First-principles data

Zr3GeP [P-1]
functional: r2SCAN meta-GGA
density of electronic states g(E) within roughly 0.4 eV on either side of the Fermi level: 0.534 states/eV per atom
ΔE vs. Cmcm order: 107.1 meV/atom

monoclinic HfTi2Zn2Al2 [C2/m]
functional: HSE12s
density of electronic states g(E) within roughly 0.4 eV on either side of the Fermi level: 0.563 states/eV per atom

cubic LiNbCoAl [P-43m]
functional: r2SCAN meta-GGA
density of electronic states g(E) within roughly 0.4 eV on either side of the Fermi level: 0.511 states/eV per atom

monoclinic Al6N3As2Sb [Cm]
functional: GGA-PBEsol
density of electronic states g(E) within roughly 0.4 eV on either side of the Fermi level: 0.146 states/eV per atom

tetragonal Sr6CTeCl6 [P4/mmm], constrained to the Ca6CTeCl6 lattice
functional: r2SCAN meta-GGA
density of electronic states g(E) within roughly 0.4 eV on either side of the Fermi level: 0.259 states/eV per atom

monoclinic CaPdSn [P2_1/c]
functional: MS0
density of electronic states g(E) within roughly 0.4 eV on either side of the Fermi level: 0.395 states/eV per atom

β-MoTe2, under +1.12% shear between [001] and [010]
functional: optPBE-vdW
density of electronic states g(E) within roughly 0.4 eV on either side of the Fermi level: 0.363 states/eV per atom

FeSnPb2O6 [R3]
functional: rVV10
density of electronic states g(E) within roughly 0.4 eV on either side of the Fermi level: 0.360 states/eV per atom
spin polarisation of the electronic states near the Fermi level: -96.91 %
highest spin magnetic moment among all atomic sites: 1.618 μB